## transfer of a cyclo[CCHCHCHCH] ligand from Ni(cyclo[CCHCHCHCH])(NO)* to the Al-terminated NiAl(100) surface, leaving Ni(NO)*
harmonic transition-state theory on r²SCAN+rVV10//rev-vdW-DF2 results
remark: the same calculation in rev-vdW-DF2 missed its lab check on barriers; a lower path, on which other bonds change too, may exist
lg(k_rev/s⁻¹) at 300 °C, site-normalised, unit coverages: 6.3

## AlH(CH3)2 adsorbed on the CH2CHCH2-precovered (2.9 nm⁻²), Al/Ir-terminated IrAl(110) surface, surface cell area 1.02 nm²
r²SCAN+rVV10//rev-vdW-DF2 results
remark: the same calculation in rev-vdW-DF2 missed its lab check on clean surfaces
binding energy to the surface (negative if bound): -3.30 eV

## molecular O2 interstitial defect in amorphous GaZnO (Ga/Zn = 1/1), located by a void, where at net charge 0 it sits as triplet molecular O2, one end forming a 2.36 Å Zn–O bond and the other O free of metal bonds
r2SCAN results
remark: a learned potential made the glass; not checked against measurements, and a related check on crystals missed; one site in one model
effective Hubbard correlation energy U of the defect: 0.22 eV

## H-terminated Ge(111) (one H per surface Ge atom), etch step (*Ge)GeHF2 → *GeF + GeHF(g) (GeHF leaving), 1.25 nm² surface cell
HSE06-D3(BJ)//r²SCAN+rVV10 with a CCSD(T) cluster correction results
remark: r2SCAN+rVV10 missed its lab check on desorption
reaction energy E_rxn with the separated products as the final state: 1.97 eV

## extra Ni atom in organosilicate low-k glass (SiCOH) with one methyl group bonded to each Si, total charge +1, sample mean over the set of cells
HSE06 on r²SCAN geometries results
remark: not checked against measurements; the glass is a bond-switching model
effective migration barrier over 10 Å, measured from the lowest site: 1.00 eV

## a-Si2N2O slab carrying 1.7 NH2, 3.4 OH and 3.4 NH per nm² of surface, etch step (*NH)(*O)SiF2 + HF(g) → (*O)SiF3···*NH2 (HF adding across the Si-N back bond; once the site has reacted with 1 HF), Si center with initial d(Si–F) = 1.58, 1.60 Å, d(Si–O) = 1.62 Å and d(Si–N) = 1.68 Å, cell area 1.18 nm²
transition-state theory on RPBE//r²SCAN+rVV10 results
remark: r2SCAN+rVV10 missed its lab check on barriers; a higher saddle may lie on the way; its edge-sharing tetrahedra may be unusually reactive; one patch of a glass that a learned potential made; one site of one small amorphous model; the surface is metastable, as it has a lower form
log10 of the rate constant in s⁻¹ for passage from the adsorbed state through the TS at 25 °C: -12.8
log10 of the rate constant in s⁻¹ for passage from the adsorbed state through the TS at 250 °C: -2.1
log10 of the rate constant in s⁻¹ for passage from the adsorbed state through the TS at 600 °C: 3.7

## (2×1)-reconstructed Si(100) surface with one Si–OH and one Si–H per dimer, all Si–OH on the same side of the row, Ge atom (in Cl3Ge; bonded to 3 Cl, and to Si of the surface) of reacted GeCl4 (split into Cl3Ge (on Si) and Cl (on Si)), at a coverage of 0.85/nm²
r²SCAN on r²SCAN+rVV10 geometries results
remark: the surface is metastable, as it has a lower form; includes a rearrangement of the slab; other products may be lower
net Bader charge of the germanium atom in the ground state: 1.15 e
final-state Bader charge of Ge, including the core-hole charge: 1.16 e
screening electrons gained by the adsorbate with the core hole (Bader count, which overstates charge transfer): 0.46

## amorphous ternary oxide containing indium and zinc in a mole ratio of 1 to 1, In atom (with a share of the trapped electrons; neighbours O at 2.18, 2.21, 2.24 and 2.34 Å; nearest metal Zn at 2.72 Å; 3.32 Å from the defect) at interstitial H (charge -1; as a hydroxyl; nearest metals Zn at 2.5 Å, Zn at 2.6 Å, Zn at 2.7 Å, In at 2.9 Å and Zn at 3.2 Å)
LAK on r²SCAN geometries results
remark: such values missed their lab check, which had only other elements; a learned potential made the glass; it may ionize in a larger cell; metals trap two of the electrons, and in HSE06 such forms are almost never as stable as charge +1
¹¹⁵In nuclear quadrupole coupling constant (C_Q): -148 MHz
ηQ: 0.76

## amorphous ternary oxide containing indium and zinc in a mole ratio of 1 to 5, O atom (bonded to 1 In and 3 Zn; to 2 In and 3 Zn without the defect; 2.86 Å from the defect) at an O vacancy holding one H (charge -1; as H on metal; the missing O was bonded to 4 Zn; nearest metals Zn at 1.7 Å, Zn at 1.8 Å, Zn at 1.9 Å, Zn at 2.1 Å and Zn at 3.2 Å)
HSE06 on r²SCAN geometries results
remark: such values missed their lab check; a learned potential made the glass; it may ionize in a larger cell; metals trap two of the electrons, and in HSE06 such forms are almost never as stable as charge +1
¹⁷O quadrupole coupling constant (C_Q): -2.12 MHz

## vapor-phase conversion of MoO2Cl2 and GeH3 into MoO2Cl and GeH3Cl by an abstraction mechanism
transition-state theory with Eckart tunneling on ωB97M-V//ωB97X-D3(BJ) results
remark: not checked against measurements; part of the path wasn't followed, so the barrier may be higher; overstated, as the saddle lies below the reactants
log10 k_HPL at 100 °C (k in cm³/molecule/s): -12.5
log10 k_HPL at 200 °C (k in cm³/molecule/s): -12.8
log10 k_HPL at 300 °C (k in cm³/molecule/s): -12.9
log10 k_HPL at 400 °C (k in cm³/molecule/s): -13.0

## Mo3Si (#223), freestanding 0.64-nm-diameter nanowire oriented along the [110] direction, wire stoichiometry Mo11Si4, 15 atoms in the 1D unit cell, temperature 300 K, axial current flow
PBEsol on rescaled r²SCAN geometries results
remark: not checked against measurements; functionals differ widely on its moments; its moments gain little, and may vanish with more k-points
ballistic conductance for a Fermi level shift of -0.2 eV: 1.15 G₀
ballistic conductance for a Fermi level shift of -0.1 eV: 1.19 G₀
ballistic conductance for a Fermi level shift of +0.1 eV: 1.70 G₀
ballistic conductance for a Fermi level shift of +0.2 eV: 0.895 G₀

## O vacancy near the interface of an amorphous HfO2 layer on a WS2 monolayer, interface 2, 4.3 Å into a-HfO2, site CN = 4 (Hf), εF at VBM of ML-WS2, μ set by the O2 molecule
HISS results
remark: one site in one model; not checked against measurements
formation energy for a defect charge of +1: 3.21 eV
formation energy for a defect charge of 0: 6.01 eV

## clean (111) surface of platinum, surface Pt atom (bonded to H and 9 Pt, and to 2 B of the adsorbate; 0.2 Å above the adsorbate-free surface's top heavy atom) beside reacted B2H6 (split into B2H3 (on Pt) and 3 × H (on Pt)), at a coverage of 0.94/nm²
RPBE ΔSCF on r²SCAN+rVV10 geometries results
remark: its lab check passed, but had no case like this; other products may be lower
Pt 4f7/2 core-level binding energy relative to EF (calibrated against one experimental peak): 72.00 eV
Pt 4f7/2 CLS relative to the substrate component: 0.94 eV

## polar Pca2₁ phase of HfO2 with 3.12 cat.% Y and 3.12 cat.% P, no applied stress, one SQS realization with cell contents Hf30YPO64
r2SCAN results
remark: not checked against measurements
a-axis length: 5.264 Å
b-axis lattice parameter: 5.039 Å
unit-cell dimension along the c axis: 5.081 Å

## gaseous ZrO2, name: zirconium dioxide
binary-encounter-Bethe (BEB) theory on G0W0 levels//ωB97X-D3(BJ) results
remark: not checked against measurements
maximum total electron-impact ionization cross section: 9.28 Å²
E(σ_max) for electron-impact ionization: 80 eV

## amorphous In-Ga-Zn-O (In:Ga:Zn = 5:1:6), O atom (bonded to 2 In, 1 Ga and 1 Zn; to 1 In, 1 Ga and 1 Zn without the defect; 2.93 Å from the defect) at interstitial H (charge -1; as a hydroxyl; nearest metals Zn at 2.4 Å, In at 2.4 Å, Zn at 2.4 Å, In at 2.5 Å and Zn at 2.9 Å)
HSE06 on r²SCAN geometries results
remark: such values missed their lab check; a learned potential made the glass; the structure isn't a minimum in HSE06; it may ionize in a larger cell; metals trap two of the electrons, and in HSE06 such forms are almost never as stable as charge +1
¹⁷O quadrupole coupling constant (C_Q): 3.40 MHz

## amorphous ternary oxide containing indium and zinc in a mole ratio of 5 to 1, O atom (bonded to 4 In; 3.12 Å from the defect) at an O vacancy (charge 0; the missing O was bonded to 3 In and 1 Zn; nearest metals In at 2.0 Å, In at 2.2 Å, In at 2.5 Å, Zn at 3.3 Å and In at 3.5 Å)
r2SCAN results
remark: not checked against measurements; a learned potential made the glass; it may ionize in a larger cell; with the core hole its sign may differ
initial-state contribution to the O 1s binding energy shift from the average over O atoms in the defect-free film: 0.41 eV
O 1s BE shift (initial state only, same atom, defective minus pristine): -0.06 eV

## O vacancy in the near-interface region of SiO2 on strained Si0.75Ge0.25(001) (matched to Si), 5.7 Å into the amorphous SiO2 from interface 1, total charge 0, reaction: Si-Si + a free H atom → Si• + H-Si, or a bridge of H
RPBE results
remark: one path at one site in one model; not checked against measurements
reverse reaction barrier: 1.13 eV

## 3C-SiC, point defect Cr_i, q = +1, 5 unpaired spins, without phonon-carrier scattering
PBEsol (partly with r²SCAN force constants) + T-matrix and Boltzmann transport results
remark: the same calculation in r2SCAN missed its lab check on dopants that give free carriers; the defect's scattering is probably a little low; leaves out scattering by the defect's spin or reorientation; may not be converged in the phonon mesh; rough, as it's largely extrapolated to long waves
κph (T = 300 K, n_def = 1 × 10²¹ cm⁻³): 83.5 W m⁻¹ K⁻¹

## OsAl (#221), vacancy-mediated potassium diffusion, replacing osmium, with an osmium-site vacancy as its partner
r2SCAN results
remark: this method missed its lab check; an upper bound
activation energy for diffusion with a frozen-in vacancy concentration: 2.41 eV

## HfZrO4 (Pc), La on Zr's site next to Ta on Hf's site, polar orthorhombic phase, Hf and Zr in alternate (001) planes, charge +1, spin 1/2, about C1 symmetry, nucleus: Ta with 7 O at 1.93 to 2.24 Å, part of the defect, 5.12 Å from the atom with the most spin
DD-PBE0 on HSE06 geometries results
remark: transition-metal guests' couplings missed their lab check; a lower, rearranged state exists; the PAW potential made test molecules' isotropic parts too large; the isotropic part lacks core polarization
isotropic part a_iso of the ¹⁸¹Ta hyperfine tensor: -1.34 MHz

## CH3OH adsorbed on Mo(110) precovered with 4.5 N(CH3)2 per nm², 1.12 nm² cell
optB88-vdW//rev-vdW-DF2 results
remark: the same calculation in rev-vdW-DF2 missed its lab check on clean surfaces; it binds differently on the clean surface
ΔE_ads relative to the clean surface (positive = weaker adsorption): 0.49 eV

## monoclinic ZrO2(-111) bearing 4.5 bridging OH per nm² (hydroxylated), reaction O-Zr(NEt2)3* + H2O → O-Zr(NEt2)2(OH)* + HNEt2 (co-reactant's ligand exchange; following O-H* + Zr(NEt2)4 → O-Zr(NEt2)3* + HNEt2; the grafted Zr is bonded to two O of the surface), 1.33 nm² supercell
HSE06-D3(BJ)//r²SCAN+rVV10 results
remark: not checked against measurements; other bonds change too
reaction energy from separated reactants to separated products: -0.90 eV
reaction energy ΔEr before product desorption, referenced to the separated reactants: -0.78 eV

## amorphous In2O3, O atom (neighbours In at 2.06 Å (which has 5 O), In at 2.12 Å (6 O), In at 2.15 Å (6 O); 3.86 Å from the defect) at an O vacancy (charge +2; the missing O was bonded to 4 In; nearest metals In at 2.1 Å, In at 2.1 Å, In at 2.6 Å, In at 3.0 Å and In at 3.5 Å)
r²SCAN with a full core hole results
remark: such values missed their lab check; a learned potential made the glass
O K-edge XANES onset shift (same atom, with defect minus without): -0.21 eV
defect-induced shift of the same atom's O K-edge absorption centroid: 0.29 eV